DFT results

With ωB97M-V/SMD//B3LYP-D4, we obtain for TS1 (aqueous Si–O cleavage by H₂F₃⁻, Si(OH)₂F-OSi(OH)₃ cluster model of SiO₂) (3 further explicit waters, etchant at 1 mol/L, associative path; at this point: Si-F forms and 2 H transfers) a Wiberg bond index of the Si–O bond to the leaving group of 0.70, an IAO-derived charge of the silicon center of 1.97 e, a leaving O atom charge (IAO) of -1.02 e and a Wiberg bond index of the forming Si–F bond of 0.19. With ωB97M-V/SMD//B3LYP-D4, we obtain for the 1st intermediate of aq. Si-O cleavage by NH₃ (Si(OSiH₃)₃-OH, cluster model for SiO₂) (3 further explicit waters, etchant at 1 mol/L, associative path; at this point: adduct) a Wiberg bond index of the Si–O bond to the leaving group of 0.76, an IAO-derived charge of the silicon center of 1.84 e, a leaving O atom charge (IAO) of -0.92 e and a Wiberg bond order of the new Si–N bond of 0.41. With ωB97M-V/SMD//B3LYP-D4, we obtain for TS3 (aqueous Si–O cleavage by HF₂⁻, SiF₃-OSiF₃ cluster model of SiO₂) (3 further explicit waters, etchant at 1 mol/L, associative path; at this point: Si-O breaks) a Wiberg bond index of the Si–O bond to the leaving group of 0.60, an IAO-derived charge of the silicon center of 2.06 e and a leaving O atom charge (IAO) of -1.02 e. Calculations on the second intermediate in the aqueous cleavage of the Si-O bond of Si(NHSiH3)(OSiH3)(OH)-OSiH3 (a cluster model of silicon oxynitride) by water (helped by H3PO4) (3 further explicit waters, etchant at 1 mol/L, associative path; at this point: adduct) with ωB97M-V/SMD//B3LYP-D4 yield a Wiberg bond index of the Si–O bond to the leaving group of 0.68, an IAO-derived charge of the silicon center of 1.85 e and a leaving O atom charge (IAO) of -1.02 e. With ωB97M-V/SMD//B3LYP-D4, we obtain for the second intermediate in the aqueous cleavage of the Si-O bond of Si(OSiH3)F2-OSiH3 (a cluster model of SiO2) by HF (1 further explicit water, etchant at 1 mol/L, associative path; at this point: adduct) a Wiberg bond index of the Si–O bond to the leaving group of 0.41, an IAO-derived charge of the silicon center of 2.04 e and a leaving O atom charge (IAO) of -0.84 e. Calculations on the first transition state in the aqueous cleavage of the Si-O bond of Si(OH)2-O in the ring Si(OH)2O(Si(OH)2O)2 (a cluster model of strained SiO2) by water (3 further explicit waters, in pure water, associative path; at this point: Si-O forms and 2 H transfers) with ωB97M-V/SMD//B3LYP-D4 yield a Wiberg bond index of the Si–O bond to the leaving group of 0.62, an IAO-derived charge of the silicon center of 1.87 e, a leaving O atom charge (IAO) of -1.02 e and a Wiberg bond index of the forming Si–O bond of 0.51. With ωB97M-V/SMD//B3LYP-D4, we obtain for the second transition state in the aqueous cleavage of the Si-O bond of SiF3-OSiH3 (a cluster model of SiO2) by F⁻ with NH4⁺ (3 further explicit waters, etchant at 1 mol/L, its parts already together, associative path; at this point: Si-O forms) a Wiberg bond index of the Si–O bond to the leaving group of 0.64, an IAO-derived charge of the silicon center of 2.02 e, a leaving O atom charge (IAO) of -1.01 e and a Wiberg bond index of the forming Si–O bond of 0.07. With ωB97M-V/SMD//B3LYP-D4, we obtain for the second transition state (TS2) in the mechanism by which HCl cleaves the Si–O bond of Si(OSiH₃)₂F-OSiH₃ (a cluster representing SiO₂) in water (3 further explicit waters, etchant at 1 mol/L, its parts already together, associative path; at this point: Si-O breaks and H transfer) a Wiberg bond index of the Si–O bond to the leaving group of 0.20, an IAO-derived charge of the silicon center of 1.81 e and a leaving O atom charge (IAO) of -0.87 e. With ωB97M-V/SMD//B3LYP-D4, we obtain for the third intermediate in the aqueous cleavage of the Si-O bond of SiF3-OH by H3PO4 (3 further explicit waters, etchant at 1 mol/L, associative path; at this point: adduct) a Wiberg bond index of the Si–O bond to the leaving group of 0.45, an IAO-derived charge of the silicon center of 1.97 e and a leaving O atom charge (IAO) of -0.69 e. Calculations on the second transition state in the aqueous cleavage of the Si-O bond of SiF3-OSi(OH)3 (a cluster model of SiO2) by HCl (3 further explicit waters, etchant at 1 mol/L, its parts already together, associative path; at this point: H transfer) with ωB97M-V/SMD//B3LYP-D4 yield a Wiberg bond index of the Si–O bond to the leaving group of 0.45, an IAO-derived charge of the silicon center of 1.83 e and a leaving O atom charge (IAO) of -0.91 e. Calculations on the first transition state in the aqueous cleavage of the Si-O bond of Si(OH)2F-OSiH3 (a cluster model of SiO2) by water (helped by NH4⁺) (3 further explicit waters, etchant at 1 mol/L, associative path; at this point: Si-O forms) with ωB97M-V/SMD//B3LYP-D4 yield a Wiberg bond index of the Si–O bond to the leaving group of 0.72, an IAO-derived charge of the silicon center of 1.95 e, a leaving O atom charge (IAO) of -1.02 e and a Wiberg bond index of the forming Si–O bond of 0.21. Calculations on the first transition state in the aqueous cleavage of the Si-O bond of SiF3-OPO(OH)2 (a cluster model of phosphosilicate glass) by OH⁻ (3 further explicit waters, etchant at 1 mol/L, associative path; at this point: Si-O forms and H transfer) with ωB97M-V/SMD//B3LYP-D4 yield a Wiberg bond index of the Si–O bond to the leaving group of 0.75, an IAO-derived charge of the silicon center of 2.08 e, a leaving O atom charge (IAO) of -0.99 e and a Wiberg bond index of the forming Si–O bond of 0.21. With ωB97M-V/SMD//B3LYP-D4, we obtain for transition state 2 of the Si(OH)₃-OSi(OH)₃ + OH⁻ reaction in aqueous solution (Si–O scission, cluster model of SiO₂) (6 further explicit waters, etchant at 1 mol/L, associative path; at this point: 2 H transfers) a Wiberg bond index of the Si–O bond to the leaving group of 0.66, an IAO-derived charge of the silicon center of 1.86 e and a leaving O atom charge (IAO) of -1.03 e. Calculations on the first transition state in the aqueous cleavage of the Si-O bond of C6H18O3Si3 (SMILES C[Si]1(C)O[Si](C)(C)[O:2][Si:1](C)(C)O1, between its mapped atoms) by acid hydrolysis with H3O⁺ (3 further explicit waters, etchant at 1 mol/L, associative path; at this point: Si-O forms and H transfer) with ωB97M-V/SMD//B3LYP-D4 yield a Wiberg bond index of the Si–O bond to the leaving group of 0.74, an IAO-derived charge of the silicon center of 1.66 e, a leaving O atom charge (IAO) of -0.97 e and a Wiberg bond index of the forming Si–O bond of 0.16. With ωB97M-V/SMD//B3LYP-D4, we obtain for the second transition state in the aqueous cleavage of the Si-O bond of Si(OH)-O at a corner of the cage Si4O6, whose other corners bear H (a cluster model of SiO2) by OH⁻ (3 further explicit waters, etchant at 1 mol/L, associative path; at this point: Si-O breaks) a Wiberg bond index of the Si–O bond to the leaving group of 0.29, an IAO-derived charge of the silicon center of 1.86 e and a leaving O atom charge (IAO) of -1.05 e. With ωB97M-V/SMD//B3LYP-D4, we obtain for the first transition state in the aqueous cleavage of the Si-O bond of Si(OH)2-O in the ring Si(OH)2O(SiH2O) (a cluster model of strained SiO2) by HF (3 further explicit waters, etchant at 1 mol/L, associative path; at this point: Si-F forms) a Wiberg bond index of the Si–O bond to the leaving group of 0.63, an IAO-derived charge of the silicon center of 1.91 e, a leaving O atom charge (IAO) of -1.06 e and a Wiberg bond index of the forming Si–F bond of 0.13. Calculations on the second transition state in the aqueous cleavage of the Si-O bond of SiH-O at a corner of the cage Si4O6, whose other corners bear H (a cluster model of hydrogen silsesquioxane) by H3PO4 (3 further explicit waters, etchant at 1 mol/L, associative path; at this point: Si-O breaks and 2 H transfers) with ωB97M-V/SMD//B3LYP-D4 yield a Wiberg bond index of the Si–O bond to the leaving group of 0.44, an IAO-derived charge of the silicon center of 1.58 e and a leaving O atom charge (IAO) of -1.00 e. Calculations on the second intermediate in the aqueous cleavage of the Si-O bond of Si(OH)3-OH by HF (2 further explicit waters, etchant at 1 mol/L, associative path; at this point: adduct) with ωB97M-V/SMD//B3LYP-D4 yield a Wiberg bond index of the Si–O bond to the leaving group of 0.38, an IAO-derived charge of the silicon center of 1.94 e, a leaving O atom charge (IAO) of -0.71 e and a Wiberg bond order of the new Si–F bond of 0.52. With ωB97M-V/SMD//B3LYP-D4, we obtain for the first transition state in the aqueous cleavage of the Si-O bond of Si(CH3)3-OSi(OH)3 (a cluster model of a silylated oxide or low-k film) by OH⁻ (3 further explicit waters, etchant at 1 mol/L, associative path; at this point: Si-O forms) a Wiberg bond index of the Si–O bond to the leaving group of 0.57, an IAO-derived charge of the silicon center of 1.52 e, a leaving O atom charge (IAO) of -1.03 e and a Wiberg bond index of the forming Si–O bond of 0.18. Calculations on the third intermediate in the aqueous cleavage of the Si-O bond of Si(NHSiH3)2(OH)-OSiH3 (a cluster model of silicon oxynitride) by acid hydrolysis with H3O⁺ (3 further explicit waters, etchant at 1 mol/L, associative path; at this point: adduct) with ωB97M-V/SMD//B3LYP-D4 yield a Wiberg bond index of the Si–O bond to the leaving group of 0.59, an IAO-derived charge of the silicon center of 1.78 e and a leaving O atom charge (IAO) of -1.02 e. Calculations on the first TS of the aqueous Si(OH)₂F-OSi(OH)₃ + H₃PO₄ reaction (Si-O bond breaking, cluster model of SiO₂) (3 further explicit waters, etchant at 1 mol/L, associative path; at this point: Si-O forms) with ωB97M-V/SMD//B3LYP-D4 yield a Wiberg bond index of the Si–O bond to the leaving group of 0.74, an IAO-derived charge of the silicon center of 1.97 e, a leaving O atom charge (IAO) of -1.02 e and a Wiberg bond index of the forming Si–O bond of 0.20. With ωB97M-V/SMD//B3LYP-D4, we obtain for the third transition state in the aqueous cleavage of the Si-O bond of Si(OSiH3)2F-OSiH3 (a cluster model of SiO2) by F⁻ (3 further explicit waters, etchant at 1 mol/L, associative path; at this point: 3 H transfers) a Wiberg bond index of the Si–O bond to the leaving group of 0.46, an IAO-derived charge of the silicon center of 1.86 e and a leaving O atom charge (IAO) of -0.97 e. With ωB97M-V/SMD//B3LYP-D4, we obtain for the first intermediate in the aqueous cleavage of the Si-O bond of Si(OH)3-OSiH3 (a cluster model of SiO2) by water (helped by NH4⁺) (3 further explicit waters, etchant at 1 mol/L, associative path; at this point: adduct) a Wiberg bond index of the Si–O bond to the leaving group of 0.57, an IAO-derived charge of the silicon center of 1.86 e and a leaving O atom charge (IAO) of -1.04 e. Calculations on the third transition state in the aqueous cleavage of the Si-O bond of Si(OH)3-OCH3 (a cluster model of deposited SiO2) by HF2⁻ (3 further explicit waters, etchant at 1 mol/L, associative path; at this point: Si-O breaks) with ωB97M-V/SMD//B3LYP-D4 yield a Wiberg bond index of the Si–O bond to the leaving group of 0.24, an IAO-derived charge of the silicon center of 1.93 e and a leaving O atom charge (IAO) of -0.59 e.